Relaxed structures from a DFT study of an ordered monolayer of the sulfonic acid C18H38O3S (R-SO3H → RSO3* + ½ H2, R = octadecyl) on bare Ir(111)

They can include metastable forms, forms that only their symmetry keeps from distorting, and reference structures, such as a clean host or a free molecule. Many lattices were held, and may come from another functional. Learned potentials proposed many of the starting structures, and made any amorphous part.

A slab (18 C, 37 H, 12 Ir, 3 O and 1 S atoms), relaxed in rev-vdW-DF2 with the first 6 atoms held:
71
Lattice="-4.0664 -2.3477 0 0 -4.6954 0 0 0 54" pbc="T T F"
Ir -2.711 -3.13 1
Ir 0 -3.13 1
Ir -1.355 -0.783 1
Ir -1.355 -3.913 3.214
Ir -2.711 -1.565 3.214
Ir 0 -1.565 3.214
Ir -2.706 -4.7 5.444
Ir -4.062 -2.351 5.411
Ir -1.35 -2.35 5.444
Ir -4.064 -5.465 7.622
Ir -2.699 -3.137 7.616
Ir -1.365 -0.791 7.624
O -1.272 -5.393 9.818
O -0.032 -3.244 9.804
O -2.876 -3.033 10.081
S -0.071 -4.652 10.287
C -0.363 -4.468 12.035
H -1.355 -3.99 12.072
H -3.229 -5.044 12.169
H -0.44 -0.792 12.446
C -3.381 -5.973 12.745
H -2.412 -1.809 12.745
H -0.744 -2.803 14.135
C -3.828 -5.66 14.174
H -2.678 -3.847 14.43
H -4.004 -6.604 14.723
H -1.881 -5.3 15.046
C -2.862 -4.794 14.973
H -0.307 -1.643 16.291
C -3.387 -4.487 16.375
H -2.279 -2.658 16.704
H -3.577 -5.438 16.908
C -2.465 -3.618 17.222
H -1.477 -4.109 17.314
H -4.021 -2.859 18.515
C -3.033 -3.35 18.614
H -1.945 -1.523 19.018
H -3.231 -4.315 19.118
C -2.14 -2.495 19.509
H -1.152 -2.984 19.615
H -3.734 -6.472 20.779
C -2.746 -2.264 20.891
H -1.682 -5.136 21.375
H -2.952 -3.243 21.365
C -1.884 -1.428 21.832
H -0.896 -1.912 21.955
H -3.519 -5.447 23.072
C -2.534 -5.936 23.201
H -2.752 -2.234 23.638
H -1.494 -4.124 23.773
C -1.7 -5.128 24.191
H -0.711 -0.914 24.317
H -3.359 -4.5 25.429
C -2.374 -4.993 25.554
H -2.597 -6.003 25.949
H -1.346 -3.203 26.215
C -1.555 -4.224 26.589
H -0.567 -4.709 26.707
H -3.23 -3.647 27.83
C -2.248 -4.146 27.948
H -2.477 -5.172 28.296
H -1.218 -2.389 28.695
C -1.44 -3.423 29.024
H -0.457 -3.919 29.138
H -3.122 -2.872 30.259
C -2.152 -3.39 30.377
H -2.401 -4.424 30.677
H -1.09 -1.677 31.213
C -1.342 -2.716 31.482
H -0.393 -3.249 31.663
H -1.897 -2.692 32.433

A slab (18 C, 37 H, 12 Ir, 3 O and 1 S atoms), relaxed in rev-vdW-DF2 with the first 6 atoms held:
71
Lattice="-4.0664 -2.3477 0 0 -4.6954 0 0 0 54" pbc="T T F"
Ir -2.711 -3.13 1
Ir 0 -3.13 1
Ir -1.355 -0.783 1
Ir -1.355 -3.913 3.214
Ir -2.711 -1.565 3.214
Ir 0 -1.565 3.214
Ir -2.707 -4.696 5.411
Ir -4.064 -2.35 5.445
Ir -1.349 -2.349 5.445
Ir -2.707 -3.121 7.621
Ir -0.008 -3.14 7.624
Ir -1.339 -0.792 7.62
O -3.944 -5.446 9.834
O -1.462 -5.45 9.804
O -2.7 -3.315 10.038
S -2.698 -4.769 10.278
C -2.666 -5.061 12.037
H -2.757 -6.157 12.109
H -0.531 -4.903 12.117
H -3.578 -4.599 12.448
C -1.396 -4.567 12.714
H -1.375 -3.462 12.702
C -1.306 -5.096 14.147
H -1.357 -1.506 14.122
H -3.222 -2.657 14.335
H -2.194 -4.77 14.722
C -0.049 -4.685 14.904
H -4.061 -5.929 14.962
H -0.067 -1.687 16.238
C 0 -0.584 16.31
H -1.919 -2.867 16.553
H -0.9 -4.963 16.871
C -2.824 -2.564 17.113
H -2.763 -6.159 17.215
H -2.874 -4.306 18.392
C -2.807 -3.206 18.499
H -0.664 -3.169 18.795
H -3.717 -2.905 19.052
C -1.579 -2.861 19.336
H -1.509 -1.762 19.445
H -1.668 -4.608 20.606
C -1.603 -3.509 20.718
H -3.536 -5.822 21.081
H -2.529 -3.209 21.244
C -0.401 -3.169 21.594
H -0.334 -2.07 21.712
H -0.538 -4.924 22.847
C -0.469 -3.826 22.971
H -2.412 -1.46 23.401
H -1.409 -3.525 23.472
C -3.359 -5.848 23.886
H -3.288 -4.751 24.016
H -3.542 -2.917 25.122
C -3.476 -6.515 25.255
H -0.367 -3.868 25.724
H -1.37 -1.816 25.764
C -2.331 -1.499 26.213
H -2.256 -5.097 26.339
H -2.565 -3.255 27.455
C -2.505 -2.156 27.581
H -3.482 -6.548 28.006
H -0.421 -2.14 28.174
C -1.401 -1.826 28.583
H -1.335 -5.423 28.707
H -1.658 -3.578 29.814
C -1.623 -2.481 29.946
H -2.62 -2.194 30.326
H -3.619 -4.753 30.629
C -0.559 -2.124 30.98
H -0.546 -1.039 31.179
H -0.736 -2.637 31.938

A slab (18 C, 37 H, 12 Ir, 3 O and 1 S atoms), relaxed in rev-vdW-DF2 with the first 6 atoms held:
71
Lattice="-4.0664 -2.3477 0 0 -4.6954 0 0 0 54" pbc="T T F"
Ir -2.711 -3.13 1
Ir 0 -3.13 1
Ir -1.355 -0.783 1
Ir -1.355 -3.913 3.214
Ir -2.711 -1.565 3.214
Ir 0 -1.565 3.214
Ir -2.706 -4.694 5.436
Ir -4.064 -2.354 5.435
Ir -1.349 -2.352 5.43
Ir -2.709 -3.137 7.62
Ir -0.001 -3.128 7.62
Ir -1.347 -0.778 7.619
O -2.68 -3.016 9.821
O -1.441 -0.865 9.821
O -3.911 -5.57 10.023
S -2.652 -1.6 10.274
C -2.418 -1.746 12.035
H -1.52 -2.379 12.112
H -1.475 -4.525 12.179
H -3.284 -2.312 12.416
C -2.215 -5.114 12.747
H -3.154 -4.533 12.736
C -1.736 -5.344 14.181
H -0.798 -1.237 14.153
H -0.756 -3.436 14.463
H -2.465 -5.977 14.721
C -1.489 -4.076 14.99
H -2.423 -3.485 15.05
H -0.062 -0.301 16.325
C -0.986 -4.39 16.398
H -4.032 -4.866 16.805
H -1.725 -5.039 16.906
C -0.716 -3.177 17.283
H -1.64 -2.573 17.37
H -3.372 -6.526 18.576
C -0.239 -3.589 18.674
H -0.981 -4.285 19.111
H -3.293 -4.109 19.26
C -0.004 -2.443 19.655
H -0.927 -1.836 19.74
H -2.737 -5.899 20.948
C -3.668 -5.303 21.037
H -0.375 -3.664 21.392
H -2.671 -3.524 21.789
C -3.474 -4.221 22.099
H -0.33 -1.263 22.171
H -2.221 -5.413 23.399
C -3.148 -4.81 23.47
H -3.947 -5.522 23.756
H -2.166 -3.072 24.311
C -2.984 -3.769 24.576
H -3.901 -3.15 24.637
H -1.796 -5.028 25.875
C -2.705 -4.399 25.941
H -3.53 -5.094 26.193
H -1.722 -2.69 26.85
C -2.545 -3.394 27.081
H -3.46 -2.774 27.155
H -1.36 -4.678 28.357
C -2.284 -4.07 28.427
H -3.099 -4.791 28.633
H -1.325 -2.397 29.414
C -2.16 -3.1 29.601
H -3.072 -2.474 29.66
H -1.026 -4.429 30.867
C -1.941 -3.811 30.937
H -2.77 -4.523 31.106
H -1.008 -2.139 31.988
C -1.827 -2.864 32.13
H -2.755 -2.286 32.274
H -1.627 -3.417 33.062

A slab (36 C, 74 H, 28 Ir, 6 O and 2 S atoms), relaxed in rev-vdW-DF2 with the first 14 atoms held:
146
Lattice="-9.4882 -2.3477 0 0 -4.6954 0 0 0 54" pbc="T T F"
Ir -6.777 -5.478 1
Ir -4.066 -5.478 1
Ir -8.133 -3.13 1
Ir -5.422 -3.13 1
Ir -2.711 -3.13 1
Ir 0 -3.13 1
Ir -1.355 -0.783 1
Ir -8.133 -6.261 3.214
Ir -6.777 -3.913 3.214
Ir -4.066 -3.913 3.214
Ir -1.355 -3.913 3.214
Ir -5.422 -1.565 3.214
Ir -2.711 -1.565 3.214
Ir 0 -1.565 3.214
Ir -9.478 -7.038 5.424
Ir -8.131 -4.695 5.425
Ir -2.72 -4.692 5.423
Ir -1.354 -2.354 5.423
Ir -4.069 -2.348 5.417
Ir -5.426 -4.693 5.452
Ir -6.777 -2.346 5.459
Ir -6.776 -5.482 7.642
Ir -4.053 -5.466 7.607
Ir -8.152 -3.12 7.64
Ir -5.438 -3.135 7.628
Ir -2.678 -3.142 7.62
Ir -0.027 -3.138 7.638
Ir -1.35 -0.782 7.569
O -4.023 -5.602 9.777
O -6.926 -5.387 9.939
O -8.182 -3.252 9.896
O -5.26 -3.053 9.904
O -2.773 -3.051 9.863
O -9.413 -5.394 9.974
S -4.016 -2.326 10.233
S -8.168 -4.674 10.33
H -2.636 -5.142 11.709
C -3.937 -2.147 11.991
C -8.167 -4.597 12.13
H -6.908 -2.857 12.182
H -1.803 -1.925 12.194
H -4.876 -1.639 12.264
H -9.127 -4.112 12.372
H -3.936 -3.16 12.424
C -2.711 -1.324 12.377
H -8.212 -5.645 12.472
H -6.05 -4.363 12.499
C -6.987 -3.821 12.717
H -1.62 -3.775 13.549
C -2.795 -0.873 13.828
H -3.755 -5.039 13.99
H -0.686 -0.479 14.08
C -1.649 -4.649 14.228
C -7.135 -3.58 14.231
H -5.932 -1.784 14.263
H -8.097 -3.067 14.423
H -2.822 -1.748 14.505
H -5.033 -3.25 14.662
H -7.199 -4.549 14.765
C -6 -2.735 14.826
H -0.612 -2.363 15.457
C -1.759 -4.186 15.675
H -2.732 -3.677 15.823
H -9.148 -6.114 15.945
C -0.631 -3.259 16.106
H -4.959 -5.294 16.227
H -1.784 -5.069 16.342
C -6.144 -2.408 16.318
H -7.112 -1.899 16.49
H -4.041 -2.034 16.683
C -5.009 -1.519 16.842
H -6.188 -3.344 16.907
H -9.081 -3.365 17.389
C -0.749 -2.837 17.566
H -1.722 -2.331 17.723
H -8.137 -4.779 17.862
C -9.108 -4.271 18.024
H -3.961 -4.003 18.162
H -0.778 -3.739 18.208
C -5.128 -5.822 18.319
H -6.096 -5.311 18.487
H -3.021 -5.42 18.63
C -3.991 -4.911 18.795
H -5.159 -2.039 18.945
H -8.071 -2.049 19.325
C -9.232 -3.867 19.489
H -0.717 -1.014 19.648
H -7.133 -3.466 19.801
C -8.104 -2.956 19.96
H -9.263 -4.775 20.122
H -2.935 -2.677 20.088
C -4.097 -4.498 20.267
H -5.066 -3.99 20.437
H -1.99 -4.088 20.567
C -2.961 -3.58 20.729
H -4.121 -5.403 20.904
H -7.073 -5.427 21.26
C -8.232 -2.551 21.424
H -9.205 -6.74 21.58
H -6.133 -2.146 21.737
C -7.105 -6.333 21.896
H -1.913 -1.337 22.023
H -8.265 -3.457 22.058
C -3.071 -3.161 22.197
H -4.042 -2.654 22.361
H -0.967 -2.746 22.506
C -1.941 -2.241 22.663
H -3.097 -4.064 22.837
H -6.065 -4.11 23.196
C -7.232 -5.926 23.361
H -8.205 -5.418 23.515
H -5.133 -5.526 23.686
C -6.104 -5.014 23.835
H -0.892 -4.7 23.97
H -7.266 -2.136 23.995
C -2.061 -1.823 24.13
H -3.032 -1.313 24.286
H -9.448 -3.767 24.461
C -0.932 -0.909 24.608
H -2.095 -2.728 24.768
H -5.065 -2.788 25.139
C -6.241 -4.599 25.298
H -7.213 -4.088 25.441
H -4.144 -4.204 25.648
C -5.115 -3.688 25.783
H -9.366 -5.733 25.944
H -6.285 -5.503 25.935
C -1.068 -0.496 26.074
H -2.034 -4.671 26.219
H -8.455 -2.467 26.432
C -9.423 -6.643 26.573
H -1.122 -1.403 26.707
H -4.036 -1.464 27.091
C -5.266 -3.261 27.243
H -6.232 -2.737 27.365
H -3.162 -2.896 27.672
C -4.126 -2.364 27.722
H -8.309 -4.46 27.924
H -5.329 -4.16 27.883
C -0.081 -3.89 28.041
H -1.038 -3.352 28.174
H -7.46 -5.91 28.497
C -8.418 -5.367 28.541
H -0.159 -0.105 28.663
H -4.273 -2.035 28.762
H -8.572 -5.049 29.584

A slab (36 C, 74 H, 28 Ir, 6 O and 2 S atoms), relaxed in rev-vdW-DF2 with the first 14 atoms held:
146
Lattice="-9.4882 -2.3477 0 0 -4.6954 0 0 0 54" pbc="T T F"
Ir -6.777 -5.478 1
Ir -4.066 -5.478 1
Ir -8.133 -3.13 1
Ir -5.422 -3.13 1
Ir -2.711 -3.13 1
Ir 0 -3.13 1
Ir -1.355 -0.783 1
Ir -8.133 -6.261 3.214
Ir -6.777 -3.913 3.214
Ir -4.066 -3.913 3.214
Ir -1.355 -3.913 3.214
Ir -5.422 -1.565 3.214
Ir -2.711 -1.565 3.214
Ir 0 -1.565 3.214
Ir -9.487 -7.04 5.429
Ir -8.138 -4.691 5.436
Ir -5.412 -4.689 5.441
Ir -2.709 -4.705 5.436
Ir -6.778 -2.356 5.439
Ir -4.067 -2.348 5.422
Ir -1.347 -2.345 5.435
Ir -9.487 -5.473 7.641
Ir -6.784 -5.473 7.579
Ir -4.075 -5.479 7.646
Ir -8.105 -3.143 7.646
Ir -2.707 -3.137 7.571
Ir -1.384 -0.795 7.63
Ir -5.425 -3.124 7.656
O -4.076 -5.551 9.788
O -5.326 -3.013 9.813
O -1.274 -0.748 9.818
O -0.022 -3.306 9.876
O -8.272 -3.093 9.925
S -0.047 -0.044 10.286
S -4.695 -1.925 10.633
H -6.62 -5.267 10.762
C -6.068 -5.874 11.504
O -3.776 -2.434 11.628
H -6.688 -2.046 11.783
H -1.495 -3.038 11.96
C -0.169 -0.042 12.061
H -2.308 -4.553 12.314
H -8.722 -6.618 12.409
H -5.035 -4.201 12.413
H -0.173 -1.105 12.357
C -1.399 -3.971 12.538
C -5.63 -5.074 12.727
H -7.543 -4.081 12.883
H -4.97 -5.701 13.354
C -6.846 -4.634 13.541
H -7.399 -5.531 13.887
H -2.538 -1.874 13.885
C -1.307 -3.643 14.031
H -0.354 -3.111 14.229
H -3.42 -3.315 14.371
H -5.969 -2.862 14.425
C -2.465 -2.775 14.521
H -1.263 -4.577 14.626
C -6.502 -3.774 14.757
H -8.455 -2.857 14.9
H -5.793 -4.323 15.407
C -7.742 -3.386 15.562
H -3.505 -5.255 15.821
H -8.265 -4.306 15.892
C -2.324 -2.363 15.985
H -1.357 -1.84 16.128
H -4.424 -1.979 16.336
H -6.919 -6.29 16.453
C -3.456 -1.458 16.468
H -2.277 -3.266 16.625
C -7.45 -2.51 16.778
H -9.408 -6.291 16.861
C -8.713 -6.813 17.546
H -6.755 -3.041 17.457
H -4.48 -3.914 17.774
H -9.243 -3.035 17.872
C -3.305 -1.028 17.926
H -2.334 -5.204 18.057
H -5.402 -5.334 18.283
H -7.904 -5.014 18.435
C -4.432 -4.816 18.415
H -3.255 -1.927 18.57
C -8.44 -5.928 18.761
H -0.906 -2.654 18.825
H -7.752 -6.454 19.451
C -0.218 -3.18 19.516
H -5.46 -2.586 19.738
H -0.755 -4.093 19.842
C -4.278 -4.393 19.875
H -3.308 -3.873 20.007
H -6.375 -4.014 20.238
H -8.891 -3.731 20.403
C -5.407 -3.493 20.372
H -4.224 -5.298 20.513
C -9.431 -4.641 20.73
H -1.892 -1.355 20.796
H -8.746 -5.169 21.421
C -1.207 -1.885 21.486
H -6.444 -5.974 21.712
C -5.253 -3.081 21.836
H -1.749 -2.795 21.813
H -4.286 -2.557 21.97
H -7.353 -2.715 22.203
C -6.387 -2.19 22.34
H -0.38 -0.094 22.374
H -5.195 -3.99 22.467
C -0.924 -1.002 22.7
H -2.868 -4.75 22.768
H -0.24 -1.534 23.389
C -2.185 -0.588 23.458
H -7.433 -4.685 23.696
C -6.231 -1.787 23.806
H -2.731 -1.494 23.784
H -5.265 -5.956 23.94
H -8.329 -6.126 24.196
C -7.364 -5.596 24.323
H -1.352 -3.495 24.347
H -6.169 -2.699 24.43
C -1.902 -4.399 24.673
H -3.843 -3.449 24.721
H -1.225 -4.935 25.366
C -3.168 -3.981 25.419
H -3.718 -4.887 25.741
H -8.422 -3.414 25.701
C -7.192 -5.194 25.787
H -6.232 -4.655 25.907
H -9.288 -4.867 26.214
C -8.328 -4.325 26.325
H -2.338 -2.195 26.319
H -7.108 -6.106 26.409
C -2.902 -3.095 26.636
H -4.826 -2.12 26.639
H -2.241 -3.631 27.346
C -4.18 -2.663 27.354
H -9.447 -6.869 27.736
H -4.749 -3.563 27.654
C -8.141 -3.92 27.788
H -7.199 -3.348 27.889
C -9.308 -3.094 28.328
H -0.761 -1.317 28.28
H -3.34 -0.893 28.312
H -8.012 -4.83 28.403
C -3.921 -1.79 28.581
H -4.861 -1.452 29.046
H -3.346 -2.339 29.345
H -9.149 -2.797 29.377

A slab (36 C, 74 H, 28 Ir, 6 O and 2 S atoms), relaxed in rev-vdW-DF2 with the first 14 atoms held:
146
Lattice="-9.4882 -2.3477 0 0 -4.6954 0 0 0 54" pbc="T T F"
Ir -6.777 -5.478 1
Ir -4.066 -5.478 1
Ir -8.133 -3.13 1
Ir -5.422 -3.13 1
Ir -2.711 -3.13 1
Ir 0 -3.13 1
Ir -1.355 -0.783 1
Ir -8.133 -6.261 3.214
Ir -6.777 -3.913 3.214
Ir -4.066 -3.913 3.214
Ir -1.355 -3.913 3.214
Ir -5.422 -1.565 3.214
Ir -2.711 -1.565 3.214
Ir 0 -1.565 3.214
Ir -5.424 -4.694 5.424
Ir -2.712 -4.702 5.423
Ir -9.485 -2.347 5.419
Ir -4.077 -2.343 5.426
Ir -1.347 -2.343 5.422
Ir -8.129 -4.693 5.453
Ir -6.777 -2.346 5.455
Ir -6.783 -5.48 7.638
Ir -4.039 -5.487 7.633
Ir -8.12 -3.135 7.63
Ir -5.407 -3.119 7.635
Ir -2.712 -3.128 7.568
Ir -0.015 -3.118 7.612
Ir -1.388 -0.791 7.622
O -0.043 -3.247 9.785
O -4.121 -5.395 9.91
O -5.356 -3.251 9.87
O -8.289 -3.044 9.9
O -1.288 -0.695 9.903
O -6.608 -5.387 9.973
S -0.042 -4.664 10.249
S -5.356 -4.673 10.31
H -1.376 -2.777 11.802
C -0.054 -4.471 12.013
C -5.254 -4.569 12.097
H -6.72 -2.993 12.124
H -8.593 -6.301 12.23
H -2.174 -4.26 12.34
H -4.318 -4.01 12.268
H -5.115 -5.603 12.456
C -1.26 -3.653 12.465
H -0.021 -0.785 12.454
H -7.322 -4.54 12.731
C -6.447 -3.865 12.744
H -2.338 -1.441 13.733
C -1.097 -3.204 13.914
H -0.14 -2.654 14.016
H -5.364 -2.621 14.139
C -6.131 -3.419 14.179
H -3.189 -2.866 14.341
H -7.905 -2.184 14.318
C -2.232 -2.313 14.407
H -1.007 -4.086 14.578
H -5.668 -4.252 14.744
C -7.35 -2.901 14.951
H -8.046 -3.741 15.144
H -3.226 -4.746 15.716
C -2.015 -1.841 15.842
H -1.048 -1.305 15.908
H -6.382 -6.013 16.055
C -7.002 -2.21 16.272
H -4.094 -1.475 16.304
H -8.91 -5.894 16.421
C -3.127 -0.94 16.369
H -1.916 -2.723 16.504
H -6.369 -2.875 16.891
C -8.231 -6.472 17.077
H -8.801 -2.675 17.389
H -4.087 -3.39 17.713
C -2.891 -5.19 17.81
H -1.918 -4.663 17.877
H -7.349 -4.72 17.985
C -7.894 -5.628 18.309
H -4.967 -4.814 18.281
C -3.995 -4.288 18.354
H -0.347 -2.331 18.459
H -2.796 -1.388 18.457
H -7.195 -6.186 18.962
C -9.123 -5.211 19.121
H -0.167 -3.768 19.475
H -4.95 -2.055 19.711
C -3.76 -3.859 19.8
H -2.786 -3.337 19.876
H -8.258 -3.413 19.961
C -8.787 -4.319 20.318
H -5.837 -3.478 20.27
C -4.863 -2.956 20.349
H -3.671 -4.759 20.44
H -1.242 -1.027 20.47
H -8.071 -4.846 20.979
C -0.524 -1.551 21.131
H -1.051 -2.456 21.494
H -5.822 -5.424 21.712
C -4.63 -2.532 21.797
H -3.656 -2.011 21.876
H -9.148 -6.791 21.96
H -6.707 -2.154 22.27
C -5.734 -1.632 22.348
C -0.185 -0.653 22.322
H -4.543 -3.435 22.433
H -2.129 -4.407 22.48
H -8.954 -3.523 22.983
C -1.408 -4.929 23.139
H -1.933 -1.138 23.505
H -6.696 -4.105 23.718
C -5.499 -5.905 23.798
H -4.525 -5.384 23.875
H -0.542 -3.124 23.963
H -7.574 -5.532 24.285
C -1.065 -4.03 24.327
C -6.601 -5.006 24.355
H -5.408 -2.114 24.432
H -3.007 -3.087 24.499
H -0.341 -4.553 24.983
C -2.283 -3.613 25.152
H -2.806 -4.519 25.516
H -7.568 -2.789 25.735
C -6.356 -4.581 25.802
H -5.385 -4.052 25.869
H -1.412 -1.812 25.978
H -8.429 -4.222 26.311
C -1.93 -2.722 26.342
H -6.252 -5.483 26.436
C -7.459 -3.69 26.372
H -3.867 -1.775 26.547
H -1.199 -3.248 26.986
C -3.139 -2.315 27.184
H -3.661 -3.224 27.539
H -8.46 -6.17 27.768
C -7.204 -3.257 27.816
H -6.242 -2.716 27.867
H -2.255 -5.229 28.028
H -7.082 -4.156 28.449
H -9.281 -2.924 28.391
C -8.322 -2.381 28.381
C -2.774 -1.442 28.386
H -4.727 -5.193 28.625
H -2.042 -1.982 29.016
C -3.985 -1.045 29.23
H -8.107 -2.059 29.412
H -4.487 -1.934 29.646
H -3.698 -5.093 30.073

A slab (18 C, 37 H, 16 Ir, 3 O and 1 S atoms), relaxed in rev-vdW-DF2 with the first 8 atoms held:
75
Lattice="-5.4218 0 0 0 -4.6954 0 0 0 54" pbc="T T F"
Ir -2.711 -3.13 1
Ir 0 -3.13 1
Ir -4.066 -0.783 1
Ir -1.355 -0.783 1
Ir -4.066 -3.913 3.214
Ir -1.355 -3.913 3.214
Ir -2.711 -1.565 3.214
Ir 0 -1.565 3.214
Ir -2.711 -4.692 5.429
Ir -4.061 -2.341 5.431
Ir -1.363 -2.342 5.43
Ir -5.421 -0.005 5.429
Ir -2.71 -3.123 7.619
Ir -0.005 -3.13 7.573
Ir -4.088 -0.793 7.63
Ir -1.334 -0.793 7.634
O -2.743 -3.254 9.835
O -3.977 -0.71 9.858
O -1.484 -0.683 9.998
S -2.751 -4.675 10.288
H -4.558 -3.176 11.71
C -2.906 -4.532 12.059
C -4.269 -3.949 12.447
H -2.073 -3.874 12.354
H -5.033 -0.048 12.379
H -2.73 -0.843 12.474
H -0.604 -2.161 13.494
C -4.242 -3.328 13.846
H -3.514 -2.494 13.857
C -0.188 -2.809 14.292
H -0.888 -3.661 14.396
H -3.868 -4.063 14.587
H -1.99 -0.949 15.261
H -4.894 -1.157 15.491
C -0.147 -2.027 15.605
C -1.522 -1.547 16.069
H -2.187 -2.42 16.221
H -5.115 -2.657 16.396
H -3.356 -4.381 17.024
H -0.837 -4.52 17.187
C -1.479 -0.712 17.349
C -2.859 -0.261 17.83
H -3.498 -1.15 18.001
H -0.985 -1.296 18.151
H -4.7 -3.095 18.778
H -2.18 -3.218 18.926
C -2.815 -4.109 19.1
C -4.195 -3.663 19.584
H -4.828 -4.555 19.765
H -2.312 -4.681 19.905
H -0.619 -1.801 20.537
H -3.52 -1.914 20.667
C -4.149 -2.808 20.85
C -0.106 -2.368 21.341
H -0.735 -3.261 21.524
H -3.638 -3.373 21.655
H -1.945 -0.499 22.304
H -4.848 -0.62 22.423
C -0.056 -1.513 22.607
C -1.433 -1.071 23.103
H -2.063 -1.964 23.283
H -4.964 -2.08 23.408
H -3.262 -3.893 24.087
H -0.745 -4.026 24.191
C -1.375 -0.223 24.373
C -2.749 -4.477 24.878
H -3.382 -0.673 25.05
H -0.86 -0.795 25.17
H -4.595 -2.617 25.885
H -2.055 -2.755 25.988
C -2.689 -3.645 26.16
C -4.069 -3.209 26.653
H -2.182 -4.231 26.949
H -4.702 -4.081 26.884
H -4.002 -2.591 27.563

A slab (18 C, 37 H, 16 Ir, 3 O and 1 S atoms), relaxed in rev-vdW-DF2 with the first 8 atoms held:
75
Lattice="2.7109 4.6954 0 -2.7109 4.6954 0 0 0 54" pbc="T T F"
Ir 0 1.565 1
Ir -1.355 3.913 1
Ir 1.355 3.913 1
Ir 0 6.261 1
Ir 0 3.13 3.214
Ir -1.355 5.478 3.214
Ir 1.356 5.478 3.214
Ir 0 7.826 3.214
Ir -2.709 4.691 5.423
Ir 0.001 4.696 5.449
Ir -1.351 7.045 5.425
Ir 1.352 7.044 5.424
Ir 0 1.564 7.579
Ir -1.35 3.915 7.636
Ir 1.346 3.918 7.64
Ir -0.004 6.252 7.643
O -1.429 3.825 9.833
O 0.002 6.389 9.897
O 1.515 3.865 10.016
S 0.051 7.819 10.306
H -0.523 2.15 11.725
C 0.279 7.805 12.075
H -2.189 4.156 12.32
H 0.996 5.817 12.533
C 1.396 6.846 12.497
H -0.697 7.556 12.522
H -1.693 5.975 13.612
H -0.212 3.543 13.718
C -0.714 2.562 13.844
C 0.288 1.55 14.4
H -1.516 2.728 14.588
H -0.24 0.609 14.654
H 1.586 2.991 15.352
H 0.025 5.426 15.39
C 1.046 2.061 15.625
C -0.67 5.745 16.192
H 0.326 2.355 16.413
H -1.212 4.828 16.499
H 1.807 4.923 17.146
H 0.686 7.19 17.058
C 0.136 6.281 17.375
C 1.125 5.267 17.948
H -0.556 6.614 18.173
H 0.573 4.364 18.279
H -0.206 2.016 18.78
H -1.816 4.438 18.903
C 1.946 5.814 19.115
C -2.495 4.799 19.701
H 1.264 6.168 19.912
H -0.343 8.602 20.046
H -1.106 6.246 20.514
H -0.009 3.974 20.658
C -1.667 5.355 20.859
C -0.688 4.342 21.453
H 0.366 1.024 21.655
H -1.249 3.452 21.803
H 0.702 5.793 22.259
H 1.8 3.527 22.423
C 0.139 4.904 22.609
C 1.115 3.894 23.212
H -0.542 5.275 23.4
H 0.551 3.004 23.557
H -0.22 0.654 24.031
H 0.892 7.789 24.201
C 1.93 4.458 24.376
C 0.194 8.146 24.983
H 1.241 4.822 25.162
H -0.366 7.25 25.319
H -1.16 4.907 25.825
H -0.028 2.637 26
C -1.717 4.011 26.16
C -0.744 2.995 26.758
H -2.417 4.363 26.94
H 1.429 6.808 27.144
H -0.166 3.424 27.591

A slab (18 C, 37 H, 16 Ir, 3 O and 1 S atoms), relaxed in rev-vdW-DF2 with the first 8 atoms held:
75
Lattice="-5.4218 0 0 0 -4.6954 0 0 0 54" pbc="T T F"
Ir -2.711 -3.13 1
Ir 0 -3.13 1
Ir -4.066 -0.783 1
Ir -1.355 -0.783 1
Ir -4.066 -3.913 3.214
Ir -1.355 -3.913 3.214
Ir -2.711 -1.565 3.214
Ir 0 -1.565 3.214
Ir -0.003 -4.692 5.437
Ir -4.076 -2.352 5.422
Ir -2.701 -0.003 5.422
Ir -1.347 -2.341 5.451
Ir -2.737 -3.125 7.586
Ir -4.045 -0.788 7.585
Ir -5.42 -3.129 7.658
Ir -1.365 -0.77 7.652
O -5.414 -3.255 9.799
O -1.264 -0.71 9.772
H -2.627 -2.904 10.508
S -0.729 -4.278 10.631
C -2.201 -3.529 11.316
H -2.886 -4.378 11.481
O -5.319 -0.074 11.703
H -1.306 -1.878 12.408
H -3.873 -1.751 12.415
C -1.958 -2.746 12.602
C -3.303 -2.301 13.184
H -1.423 -3.387 13.326
H -3.909 -3.196 13.421
H -5.093 -0.477 14.187
H -2.568 -0.53 14.198
C -3.171 -1.429 14.432
C -4.533 -1.003 14.983
H -2.604 -1.975 15.213
H -5.127 -1.906 15.224
H -0.934 -3.827 15.91
H -3.836 -3.912 15.99
C -4.45 -0.109 16.219
C -0.402 -4.362 16.723
H -1.018 -0.561 16.943
H -3.914 -0.642 17.029
H -2.253 -2.495 17.648
H -5.152 -2.574 17.743
C -0.344 -3.469 17.961
C -1.722 -3.033 18.459
H -2.336 -3.929 18.674
H -5.235 -4.005 18.773
H -3.576 -1.175 19.397
H -1.053 -1.249 19.487
C -1.665 -2.146 19.702
C -3.042 -1.714 20.205
H -3.654 -2.612 20.419
H -1.132 -2.684 20.511
H -4.894 -4.551 21.15
H -2.372 -4.628 21.237
C -2.984 -0.831 21.45
C -4.362 -0.402 21.955
H -4.975 -1.301 22.16
H -2.45 -1.372 22.256
H -0.782 -3.227 22.888
H -3.688 -3.328 23.007
C -4.31 -4.222 23.207
C -0.269 -3.786 23.696
H -0.892 -4.682 23.881
H -3.791 -0.077 24.017
H -2.115 -1.918 24.615
H -5.03 -2.029 24.78
C -0.235 -2.925 24.959
C -1.624 -2.488 25.427
H -2.253 -3.384 25.587
H -5.153 -3.486 25.772
H -0.978 -0.741 26.565
C -1.594 -1.646 26.701
H -2.605 -1.323 26.999
H -1.163 -2.216 27.541
